## Sr₃BaCs₄Sb₃AsO₁₂ (P3)
r2SCAN results
E_form: -2.16 eV/atom

## Ge3Si (P-4m2)
r2SCANh results
calculated min. direct gap: 1.27 eV
bandgap calculated with spin–orbit coupling (SOC): 0.91 eV
mass density: 4.67 g cm⁻³
energy relative to competing phases: 7 meV per atom

## ordered Ta₀.₅Nb₀.₅Ni₃ (0 1 0) (Pmm2), non-spin-polarized
r2SCAN results
surface energy per unit area: 2.44 J m-2

## Pt₅Ru (P4/mmm)
r2SCAN results
modulus of rigidity (G): 89 GPa
Young's modulus: 242 GPa

## Al₂Fe₃Si₃ (P1̄)
Boltzmann equation in the hybrid HSE06 results
coherence (tunnelling) conductivity normalised to total κ_L at room temperature (HSE06 + BTE): 3.00 %
max-to-min anisotropy ratio of the phonon thermal conductivity at room temperature from HSE06 BTE calculations: 1.24
LTC in the most thermally resistive direction at room temperature from the phonon Boltzmann equation at the HSE06 level: 12.14 W m⁻¹ K⁻¹
phonon ⟨Γ/ω⟩ at room temperature (HSE06, BTE): 0.60 %
average lattice thermal conductivity at room temperature (HSE06): 13.86 W m⁻¹ K⁻¹

## InGaVO4 (Imma)
r2SCAN results
mass density: 6.17 g cm⁻³
energy relative to competing phases: 112 meV per atom
cohesive energy (E_coh): 5.06 eV/atom
electronic density of states at the Fermi level N(E_F): 0.09 per eV per atom

## InPtTiLi (F4̄3m)
Boltzmann equation in r2SCAN results
remark: without scattering by electrons
highest-to-lowest directional ratio of lattice thermal conductivity κ_l at room temperature obtained by solving the BTE with r2SCAN force constants: 1.00
lattice contribution to the thermal conductivity along the least conducting axis at room temperature, calculated by solving the BTE with the r²SCAN functional: 1.62 W m⁻¹ K⁻¹
r2SCAN BTE lattice thermal conductivity at room temperature, averaged over x, y and z: 1.62 W m⁻¹ K⁻¹

## ordered Ba₂GaTa₀.₁₂₅Nb₀.₈₇₅O₆ (P3m1)
r2SCAN results
total magnetic moment per atom: 0.00 μB/atom

## ordered In₀.₂₅Ga₀.₇₅N (Pmn2₁)
r2SCAN results
mass density: 6.41 g cm⁻³
energy relative to competing phases: 19 meV per atom
cohesive energy (E_coh): 4.26 eV/atom

## Rh₄Al₂O₉ (P321), temperature: 300, mass of: Al, mass: 102.9
Boltzmann equation in r2SCAN, with Al's mass set to 102.9 results
relative coherence contribution to the lattice thermal conductivity at room temperature (BTE, r2SCAN, one element's mass changed): 2.82 %
r2SCAN BTE 4ph share of heat-carrying phonon scattering at room temperature with mass substitution on one element: 3.1 %
Λ_50 at room temperature (phonon BTE, r2SCAN, mass of one element changed): 121.6 nm
κ_ph,a (300 K, r2SCAN BTE, modified mass for one atomic species): 16.39 W m⁻¹ K⁻¹
κ_l,b (300 K, BTE, r2SCAN, mass substitution on one element): 16.39 W m⁻¹ K⁻¹
lattice thermal conductivity along the c axis at room temperature (BTE, r2SCAN, one element's mass modified): 18.36 W m⁻¹ K⁻¹

## Hf2TiGeO8 (I-42m)
r2SCAN results
modulus of rigidity (G): 80.5 GPa
Young's modulus: 217 GPa

## Sc₅Y₁₀TlK₁₄S₃₀ (C2/m)
r2SCAN results
total magnetic moment per atom: 0.00 μB/atom

## Ga₂Mn₆BaK₃As₈ (101̄0) (P3̄m1)
r2SCAN results
valence band maximum below the vacuum level: 3.10 eV

## ZnAlBiTe (R3m)
r2SCAN+rVV10 results
K_0: 48 GPa

## Ta₄Cu₂O₁₁ (P2₁/c)
r2SCAN+U results
K_0: 193 GPa

## TaZr₆N₈ (Fm3̄m)
linear response in r2SCAN results
electron-phonon coupling strength: 0.72

## AlGaLiAsTe₂ (Cmc2₁)
r2SCAN+rVV10 results
total magnetic moment per atom: 0.00 μB/atom

## Zr5Pt2Pb (Cmcm)
r2SCAN results
mean atomic volume: 21.2 Å^3/atom

## Cs2LiScF6 (Fm-3m), (110) surface
r2SCAN results
remark: perhaps lowered by a distortion
surface energy per unit area: 0.31 J m-2

## TlTi₂C (R3̄m)
r2SCAN results
E_form: -0.66 eV/atom

## Ca₇Si₁₆O₃₉ (R3)
r2SCAN results
static k value: 4.9

## HfTeO₄ (Pca2₁)
r2SCAN+D4 results
remark: without LO-TO splitting
highest-frequency Γ mode without LO–TO splitting: 780 cm-1

## Sc2Hf5N8 (Immm)
r2SCAN results
total magnetic moment per atom: 0.00 μB/atom

## AuCu₃O₂ (R3̄m), temperature: 900, bands: hse06, carriers: electrons, doping: 19
strained cells' levels (r2SCAN, without spin-orbit coupling) results
CBM deformation potential E_def: 6.2 eV

## Be₇Zn₂HgTe₁₀ (P4̄m2)
HSE06 results
calculated E_gap: 2.08 eV

## ScInMoO6 (Pnc2)
Meep, on r2SCAN with the gap of HSE06 results
extinction ratio of the wire grid at 248 nm: 39.5 dB
optical transmission through the wire-grid polarizer (WGP) at 248 nm: 43 %

## AsP (R3m)
optB86b-vdW results
E_form: 0.05 eV/atom

## Cu₄MnY (F4̄3m)
r2SCAN results
total magnetic moment per atom: 0.74 μB/atom

## LiTb2Ir2 (Immm)
r2SCAN+rVV10 results
spin polarization P of the electric current (P < 0 for minority spin): 0.00 %
square root of the Fermi-surface average of v_F²: 6.10 10⁵ m/s
smallest unscreened plasma frequency for any polarisation direction: 3.64 eV
ρλ product: 17.7 10⁻¹⁶ Ω m²
resistivity–mean free path product along the most favorable axis: 14.7 10⁻¹⁶ Ω m²
highest ρλ among the transport axes: 21.4 10⁻¹⁶ Ω m²

## NaPt2S3 (P63mc), (10-10) surface
r2SCAN+rVV10 results
surface energy per unit area: 1.11 J m-2

## SnPrKTe₃ (P3m1)
HSE06 results
remark: 4f levels left out
calculated min. direct gap: 2.16 eV
bandgap calculated with spin–orbit coupling (SOC): 1.23 eV

## TiCdAl38Sb40 (P-4)
r2SCAN+rVV10 results
calculated E_gap: 0.24 eV